First-principles data

| Formula | Space group | Case | Theory | Remark | Result |
|---|---|---|---|---|---|
| free-standing (111) slab of polar orthorhombic (Pca21) ZrO2 with 8 cation layers | - | polar axis c, with 1 × (OH⁻ added on the positive face and H⁺ added on the negative face) per 46 Å² cell | one-shot HSE06 on r2SCAN+rVV10 orbitals and geometries | not checked against measurements; sensitive to the arrangement of H; the k-mesh can miss a band edge | electron affinity (from the bulk band edge, polarization's positive face) 2.07 eV; electron affinity (from the bulk band edge, polarization's negative face) 1.52 eV |
| wurtzite Al0.67Sc0.33N with Zn on 8.33% of the cation sites and Si on 8.33% of the cation sites | - | stress-free, one quasi-random Al24Sc16Si4Zn4N48 cell | r2SCAN+rVV10 | - | effective coordination number of Al 3.9; mean bond length of Al 1.900 Å; effective coordination number of Sc 3.9; mean bond length of Sc 2.071 Å; effective coordination number of Si 3.9; mean bond length of Si 1.784 Å |
| amorphous multicomponent oxide with In, Ga and Zn cations in a mole ratio of 1:1:4 | - | O atom (neighbours In at 2.15 Å (which has 6 O), In at 2.19 Å (6 O), In at 2.36 Å (6 O), Zn at 2.39 Å (5 O)), defect-free, quenched sample 4, 1 eV broadening, energy scale calibrated to ZnO's measured peak | r2SCAN with half a core hole | not checked against measurements; a learned potential made the glass | peak cross-section of the O K-edge absorption (1st of 2 peaks) 1.34 Mb; peak cross-section of the O K-edge absorption (2nd of 2 peaks) 0.88 Mb |
| wurtzite ZnO alloyed with Cd at 25% of the cation sites | - | (0001) film at -2% biaxial strain, one quasi-random Zn36Cd12O48 cell | LDA | not checked against measurements; the gap is narrow, which makes responses unsure | longitudinal sound speed along c at open circuit 6.30 km/s |
| β-trisilicon tetranitride | - | interstitial hydrogen atom, net spin 1 μB at charge 0 and 0 μB at charge -1, in a metastable form at charge -1 | DD-r2SCAN | one charge is never the lowest (negative U); one vibration describes it poorly; such values missed their lab check | Huang Rhys factor (charge 0, from the geometry of charge -1) 39; effective phonon energy (charge 0, along the 0/-1 configuration coordinate) 55 meV; Huang Rhys factor (charge -1, from the geometry of charge 0) 16; effective phonon energy (charge -1, along the 0/-1 configuration coordinate) 97 meV; emission width at 0 K (electron capture at charge 0) 0.45 eV; emission width at 0 K (hole capture at charge -1) 0.65 eV |
| AuCd-type MoIr | - | r2SCAN structure, axes b < a < c | r²SCAN | - | mean Fermi velocity 6.80 ×10⁵ m/s |
| amorphous multicomponent oxide with In, Ga and Zn cations in a mole ratio of 3:1:1 | - | O atom (neighbours Ga at 1.95 Å (which has 4 O), In at 2.15 Å (5 O), In at 2.18 Å (5 O), In at 2.25 Å (6 O)), defect-free, quenched sample 4 | LAK ΔSCF on r2SCAN geometries | not checked against measurements; a learned potential made the glass | core-level O 1s binding-energy shift (relative to its element's mean in the defect-free film) 0.72 eV |
| gaseous phosphorus trifluoride (PF3) | - | F atom (bonded to P; one of 3 alike), isolated molecule | HSE06 ΔSCF on r2SCAN+rVV10 geometries | - | core-level F 1s binding energy (from the vacuum level, calibrated to one measured line) 694.04 eV; core-level F 1s binding-energy shift (relative to F bonded to H in gaseous HF) -0.27 eV |
| Ni(CH2CHCH2)2* → Ni(CH2CHCH2)* + CH2CHCH2* on Ni(111) | - | - | harmonic transition-state theory on r2SCAN+rVV10//rev-vdW-DF2 | the same calculation in rev-vdW-DF2 missed its lab check on barriers; close to its periodic image, so may depend on the cell's size; it probably has a faster way to split; DFT didn't follow the whole path | log10 of the forward rate constant in s⁻¹ (200 °C) 9.1; log10 of the forward rate constant in s⁻¹ (300 °C) 9.8; log10 of the forward rate constant in s⁻¹ (400 °C) 10.3; log10 of the backward rate constant in s⁻¹ (300 °C, per site at unit coverages) 7.7; log10 of the reaction probability per collision from the gas (300 °C) 0.0 |
| alpha-quartz silicon(IV) oxide | P3221 | complex formed by an interstitial hydrogen atom and fluorine replacing oxygen, charge 0 | r²SCAN | such values missed their lab check | initial-state O 1s binding-energy shift from the perfect crystal (one atom 3.7 Å from the defect's centre, the higher in value of 2 sorts there) -0.10 eV; initial-state O 1s binding-energy shift from the perfect crystal (one atom 4.0 Å from the defect's centre) -0.03 eV; initial-state O 1s binding-energy shift from the perfect crystal (one atom 4.3 Å from the defect's centre) 0.01 eV; initial-state O 1s binding-energy shift from the perfect crystal (one atom 4.4 Å from the defect's centre, the lower in value of 2 sorts there) 0.06 eV; initial-state O 1s binding-energy shift from the perfect crystal (one atom 4.4 Å from the defect's centre, the higher in value of 2 sorts there) 0.12 eV |
| Mo (110), bare | - | reaction EtOH → C2H5O* + H* (by C-H scission; EtOH = ethanol), 1.12 nm² cell | r2SCAN+rVV10 | - | Bader charge of the reacting Mo atom at the transition state 0.20 e; Bader charge of the reacting C atom at the transition state 0.23 e; Bader charge of the reacting H atom at the transition state -0.19 e |
| bare Cu(111) | - | reaction RuO4 → RuO3* + O* at a full inhibitor layer of benzotriazole (bound by benzotriazole → C6H4N3* + ½ H2; 4.7 per nm²), less one molecule per cell,, 1.48 nm² cell | optB88-vdW//r2SCAN+rVV10 | not checked against measurements; from a constrained structure, not a true saddle; its electronic state is in doubt; the inhibitors move aside, over an unknown barrier; the top may be a constrained point on the way into the layer | transition-state energy (relative to the separated reactants) -0.45 eV; shift of the transition-state energy by the inhibitor (inhibited less uninhibited surface, each at its best site) 1.44 eV |
| vapor-phase conversion of NbBr5 and Al(C2H5)3 into Nb(C2H5)Br4 and Al(C2H5)2Br by exchange of ligands | - | - | r2SCAN-D4//ωB97X-D3(BJ) | not checked against measurements | transition-state enthalpy at 298 K (relative to the separated reactants, singlet path, step 2 of 2) -51.4 kJ/mol |
| baddeleyite-type hafnium(IV) oxide | - | bromine replacing oxygen, on the 4e site with 3 Hf + 1 O neighbours at a mean 2.19 Å | DD-RSH-CAM | a lower state may be missing; this method missed its lab check on levels | zero phonon line (hole capture at charge 0) 5.97 eV; relaxation energy (hole capture at charge 0) 0.95 eV; mean phonon energy (hole capture at charge 0) 65 meV; lower bound on the Huang Rhys factor (hole capture at charge 0) 14.6; classical barrier to nonradiative capture (hole capture at charge 0) 6.65 eV; emission peak if radiative (hole capture at charge 0) 5.02 eV |
| free-standing Hf0.5Zr0.5O2 slab (parent phase: monoclinic P21/c, orientation: (100), cation layers: 6) | - | Hf and Zr in alternate planes, with 1 NH3 taken up on each face per 27 Å² cell | r2SCAN+rVV10 | not checked against measurements | mean bond length in cation layer 1 (counted from the surface, mean of both faces) 2.112 Å; mean bond length in cation layer 2 (counted from the surface, mean of both faces) 2.132 Å; mean bond length in cation layer 3 (counted from the surface, mean of both faces) 2.135 Å |
| isolated system of one neutral technetium atom and one neutral iridium atom | - | lowest electronic state found, head-on collision, by centre-of-mass energy | scalar-relativistic r2SCAN | not checked against measurements | distance of closest approach (at 300 eV) 0.954 Å; distance of closest approach (at 1000 eV) 0.726 Å; distance of closest approach (at 3000 eV) 0.533 Å |
| gas-phase dissociative electron attachment e⁻ + AlCl(OiPr) → AlCl⁻ + OiPr | - | - | ωB97M-V//ωB97X-D3(BJ) | not checked against measurements | thermochemical threshold energy at 0 K 2.65 eV |
| the gas-phase dissociation SeBr3 → SeBr2 + Br | - | - | B2GP-PLYP-D3(BJ)//ωB97X-D3(BJ) | not checked against measurements | bond dissociation energy at 0 K 0.71 eV |
| methyl-terminated OSG (SiCOH) with Me/Si ≈ 0.33 (Si30C10O55H30 cell) | - | one Xe atom, at one cell's bottleneck, centred 2.05 Å from the nearest atom of the undisturbed glass, closest contact Xe to H 2.82 Å | r2SCAN+rVV10 | the glass is a bond-switching model | length of the hop over the barrier 4.8 Å; largest net move of an atom of the glass in the hop over the barrier 3.1 Å; barrier of that single hop from its shallower side (at coarser settings) 0.18 eV; barrier of that single hop from its deeper side (at coarser settings) 1.01 eV |
| am-InGaZnO4 with a surface OH concentration of 6.9 per nm² | - | surface Zn atom (bonded to 4 O; 2.6 Å below the adsorbate-free surface's top heavy atom; one of 2 alike) beside reacted SiMe3Cl (split into C3H9Si (on O) and Cl (on In)), coverage 0.86 per nm² | r2SCAN+rVV10 | one small patch, and a learned potential made the glass; the surface is metastable, as it has a lower form; other products may be lower | shortest bond length Zn-O 1.88 Å; longest bond length Zn-O 2.00 Å |
| NH3 adsorbed on PtSi(011) with Si termination (axes b < a < c) | - | 1.58 nm² cell | rev-vdW-DF2 | - | work function (0.6 per nm²) 4.27 eV; mean Bader charge per adsorbate (0.6 per nm²) 0.03 e; work function (2.5 per nm²) 2.59 eV; mean Bader charge per adsorbate (2.5 per nm²) -0.02 e; work function (3.8 per nm²) 2.03 eV; mean Bader charge per adsorbate (3.8 per nm²) -0.08 e |
| amorphous ternary oxide containing gallium and zinc in a mole ratio of 1 to 1 | - | Zn atom (neighbours O at 1.85, 1.95 and 1.96 Å; nearest metal Ga at 3.01 Å; 2.14 Å from the defect) at an O vacancy (charge +1; the missing O was bonded to 1 Ga and 2 Zn; nearest metals Ga at 1.7 Å, Zn at 2.0 Å, Zn at 2.1 Å, Zn at 2.9 Å and Zn at 3.8 Å) | HSE06 on r2SCAN geometries | not checked against measurements; a learned potential made the glass; the isotropic part lacks core polarization; this form is never the stable one in HSE06 | isotropic ⁶⁷Zn hyperfine coupling 2.2 MHz; principal ⁶⁷Zn hyperfine value (smallest in size) -0.2 MHz; principal ⁶⁷Zn hyperfine value (middle in size) -2.5 MHz; principal ⁶⁷Zn hyperfine value (largest in size) 9.2 MHz |
| the reaction Ta((CH3)3CNH)(NH2)* → Ta((CH3)3CNH2)(NH)* on N-terminated ε-TaN(10-11) | - | - | harmonic transition-state theory on RPBE//rev-vdW-DF2 | - | log10 of the forward rate constant in s⁻¹ (200 °C) -1.2; log10 of the forward rate constant in s⁻¹ (300 °C) 1.4; log10 of the forward rate constant in s⁻¹ (400 °C) 3.3; log10 of the backward rate constant in s⁻¹ (300 °C) 2.6 |
| a shorted capacitor of wurtzite AlN (0001) between Ti(0001) electrodes | - | 8 cation planes thick, hcp Ti strained to fit the film, single domain | PBEsol in Quantum ESPRESSO on r2SCAN+rVV10 geometries | the same calculation in HSE06 missed its lab check; the electrode is strained by up to 5.9%; an interface reacted | electron barrier (interface that the polarization points away from) 1.69 eV; electron barrier (interface that the polarization points toward) 2.67 eV; hole barrier (interface that the polarization points away from) 2.55 eV; hole barrier (interface that the polarization points toward) 1.56 eV |
| single V adatom on a free-standing pristine 1T-PtSe2 monolayer | - | - | HSE06+rVV10 on r2SCAN+rVV10 geometries | the same calculation in r2SCAN+rVV10 missed its lab check | binding energy (at its deepest site, against the free atom, positive if bound) 3.79 eV; energy relative to the free atom (at the transition state for passing through) -2.48 eV |
| I⁺ fragment ion production via e⁻ + MoI4 → MoI3 + I⁺ + 2e⁻ in the gas phase | - | - | B2GP-PLYP-D3(BJ)//ωB97X-D3(BJ) | not checked against measurements; includes a large, rough spin-orbit shift | thermochemical threshold energy at 0 K 12.92 eV |
| reaction RuCl4* → RuCl3* + Cl* on Ru/Si-terminated CsCl-type RuSi(110) | - | - | RPBE//rev-vdW-DF2 | further bonds break past the saddle | activation barrier from the adsorbed reactant 0.33 eV; energy of the transition state relative to the gas-phase reactant -2.01 eV |
| (110) face of silicon with one hydrogen atom chemisorbed on each outermost atom | - | band of the symmetric C-H stretch of CH3 bonded to Si (3 modes per cell) at the reacting site after the step Si-H* + SiMe3(NMe2) → Si-SiMe3* + HNMe2, 1.3 nm² cell | PBEsol | the product may have lower forms | harmonic wavenumber (intensity-weighted mean) 2942 cm-1 |
| CoCl2(10-14) | - | reaction Co* + 2 Cl* + 2 CH3CN(g) → Co vacancy + CoCl2(CH3CN)2(g) at a top Co atom (originally bonded to 5 Cl), 1.49 nm² cell | rev-vdW-DF2//r2SCAN+rVV10 | not checked against measurements | overall reaction energy per atom removed 0.34 eV |
| SiH3Cl on Si-terminated Mo3Si(110) | - | - | optB88-vdW//rev-vdW-DF2 | the same calculation in rev-vdW-DF2 missed its lab check on binding energies | harmonic free energy of adsorption at 10 Pa (200 °C) -0.18 eV; harmonic free energy of adsorption at 10 Pa (300 °C) 0.07 eV; harmonic free energy of adsorption at 10 Pa (400 °C) 0.33 eV |
| adsorbed cyclo-CCCH2CHCCCHCH2 on the (211) surface of rhodium | - | - | r2SCAN+rVV10//rev-vdW-DF2 | the same calculation in rev-vdW-DF2 missed its lab check; the slab's lower magnetic state isn't used | formation energy (against CH4(g) and H2(g)) 8.39 eV |
| gaseous FeO(OH)⁺ | - | quintet, cation of: hydroxooxoiron | ωB97X-D3(BJ) | - | Hirshfeld charge on the Fe atom 1.03 e; Hirshfeld charge on the lone O on the central Fe -0.10 e; Hirshfeld charge on the hydroxo ligand 0.07 e; Hirshfeld spin population on the Fe atom 3.17; Hirshfeld spin population on the lone O on the central Fe 0.57; Hirshfeld spin population on the hydroxo ligand 0.26 |